First-principles data

SiMe3(NMe2) adsorbed on bare anatase TiO2(001), associative (non-dissociative) adsorption at 0.78 nm⁻² by r2SCAN+rVV10 (remark: not checked against measurements; the clean slab may have lower forms; the real surface's reconstruction is left out) -> E_slab+ads − E_slab − E_ads,free -2.08 eV
NO on the cymene-covered Ru(0001) surface (0.6 cymene nm⁻²), 1.59 nm² cell, cymene: p-cymene by RPBE//rev-vdW-DF2 (remark: the same calculation in rev-vdW-DF2 missed its lab check on clean surfaces) -> chemisorption or physisorption energy (negative if bound) -2.27 eV
NbF5 adsorbed on Nb-precovered (16.9 nm⁻²) Si-terminated NbSi2(10-12), slab area 1.53 × 10⁻¹⁴ cm² per cell by r2SCAN+rVV10//rev-vdW-DF2 (remark: the same calculation in rev-vdW-DF2 missed its lab check on clean surfaces; the surface itself rearranges; an adsorbed state may be short-lived; it may split as it lands; the layer has a lower arrangement that the search missed; the layer is metastable) -> chemisorption or physisorption energy (negative if bound) -5.85 eV
NF3 adsorbed on a free monolayer of WS2, coverage 0.72 per nm², intact by ωB97M-V//r2SCAN+rVV10 (remark: not checked against measurements) -> E_slab+ads − E_slab − E_ads,free -0.19 eV